[rev-vdW-DF2//r²SCAN+rVV10] α-cristobalite SiO2(101) with 4.9 single silanols per nm², reaction O-H* + NiCp2 → O-Ni(C5H5)* + CpH (first ligand exchange), 1.63 nm² cell (remark: r2SCAN+rVV10 missed its lab check on barriers; its electronic state is in doubt): surface reaction barrier from the adsorbed reactant, E_act = 1.03 eV, ETS relative to separated reactants = 0.46 eV, backward barrier from the adsorbed products = 0.58 eV
[r²SCAN+rVV10] Si(100)-(2×1):Cl with one Cl on each dimer atom, etch step (*Si)GeCl3 → *SiCl + GeCl2(g) (GeCl2 leaving; once the site has reacted with 2 Cl2; Ge in place of the reacting Si atom), lateral cell area of 1.18 nm² (remark: this method missed its lab check on barriers; includes the strain of a crowded layer): forward barrier measured from an intermediate = 0.27 eV, backward barrier from the adsorbed product state = 0.82 eV, overall energy barrier, desorption included (largest energy rise from any state to any later state) = 0.36 eV